Simulation summary

gaseous GeCl2Br⁻, singlet, anion of: bromodichlorogermyl radical by ωB97X-D3(BJ) → central atom–ligand distance d(Ge–Cl) 2.283 Å, Ge–Br distance 2.457 Å, Br–Ge–Cl angle 97 degrees, bond angle ∠(Cl–Ge–Cl) 97 degrees
intermediate in the aqueous cleavage of the Ge-Cl bond of Ge(OH)3-Cl by HF with H3O⁺, 3 further explicit waters, etchant at 1 mol/L, its parts already together, associative path; at this point: adduct by B3LYP-D4/C-PCM → Ge(central)–Cl(leaving) bond length 2.358 Å, length of the new Ge-F bond 1.843 Å, angle between the newly formed bond and the leaving-group bond 179 degrees
the transition state of the gas-phase ligand exchange GeCl4 + SiH2Cl2 → GeHCl3 + SiHCl3, singlet path by ωB97X-D3(BJ) → d(Ge–Cl) of the breaking bond 2.34 Å, Mayer bond order of the breaking Ge–Cl bond 0.58, d(Si–H) of the breaking bond 1.65 Å, Mayer bond order of the breaking Si–H bond 0.47, r(Ge–H) for the bond being formed 1.71 Å, Mayer bond order of the forming Ge-H bond 0.45
gaseous GeCl2(NCMe), name: (acetonitrile)dichlorogermanium by ωB97X-D3(BJ) → central atom–ligand distance d(Ge–Cl) 2.213 Å, Ge–N distance 2.386 Å, bond angle ∠(Cl–Ge–Cl) 99 degrees, Cl–Ge–N angle 88 degrees
gaseous GeCl3I by PBE0-D3(BJ) → distance from the central Ge to the ligand Cl atom 2.122 Å, distance from the central Ge to the ligand I atom 2.476 Å, IAO net atomic charge on the central germanium atom 0.86 e, central-atom Ge charge from Bader charge analysis 1.74 e
transition state of the gas-phase ligand exchange GeCl4 + Al(N(CH3)2)3 → GeCl3N(CH3)2 + Al(N(CH3)2)2Cl, S = 0 pathway by ωB97X-D3(BJ) → d(Ge–Cl) of the breaking bond 2.14 Å, Mayer bond order of the breaking Ge–Cl bond 0.95, d(Al–N) of the breaking bond 1.82 Å, Mayer bond order of the breaking Al–N bond 0.98, r(Ge–N) for the bond being formed 3.13 Å, Mayer bond order of the forming Ge-N bond 0.09
gas-phase ligand exchange between GeCl4 and Si2H6 to form GeHCl3 and SiH3SiH2Cl by ωB97X-D3(BJ) → length of the first reactant's germanium–chlorine bond undergoing reaction 2.11 Å, Mayer bond index for the Ge-Cl bond that reacts in the first reactant 1.12, Hirshfeld atomic charge on germanium in reactant 1 0.42 e, Si–H interatomic distance for the bond undergoing reaction in the second reactant 1.49 Å, second-reactant Mayer bond order for the Si–H bond that undergoes reaction 0.95, Hirshfeld charge of the reacting Si atom in the second reactant 0.2 e
gas-phase ligand exchange between GeCl4 and Al(C2H5)3 to form GeCl3CH2CH3 and Al(C2H5)2Cl by ωB97X-D3(BJ) → length of the first reactant's germanium–chlorine bond undergoing reaction 2.11 Å, Mayer bond index for the Ge-Cl bond that reacts in the first reactant 1.12, Hirshfeld atomic charge on germanium in reactant 1 0.42 e, Al–C interatomic distance for the bond undergoing reaction in the second reactant 1.96 Å, second-reactant Mayer bond order for the Al–C bond that undergoes reaction 1.03, Al Hirshfeld charge (reactant 2) 0.57 e
gaseous GeCl2(NH2), name: amidodichlorogermanium by ωB97X-D3(BJ) → central atom–ligand distance d(Ge–Cl) 2.157 Å, Ge–N distance 1.826 Å, bond angle ∠(Cl–Ge–Cl) 110 degrees, min ∠Cl-Ge-N 105 degrees, largest ∠Cl–Ge–N 106 degrees
gaseous GeCl(NMe2)2, name: chlorobis(dimethylamido)germanium by ωB97X-D3(BJ) → Ge–Cl distance 2.201 Å, shortest Ge–N bond length (central atom to ligand) 1.835 Å, longest Ge(center)–N(ligand) distance 1.840 Å, min ∠Cl-Ge-N 104 degrees, largest ∠Cl–Ge–N 110 degrees, bond angle ∠(N–Ge–N) 105 degrees
gaseous GeCl2(PH3) by PBE0-D3(BJ) → distance from the central Ge to the ligand Cl atom 2.247 Å, distance from the central Ge to the ligand P atom 2.592 Å, IAO net atomic charge on the central germanium atom 0.45 e, central-atom Ge charge from Bader charge analysis 1.05 e
gaseous GeCl(OH)2, name: chlorodihydroxogermanium by ωB97X-D3(BJ) → Ge–Cl distance 2.177 Å, central atom–ligand distance d(Ge–O) 1.767 Å, Cl–Ge–O angle 110 degrees, bond angle ∠(O–Ge–O) 102 degrees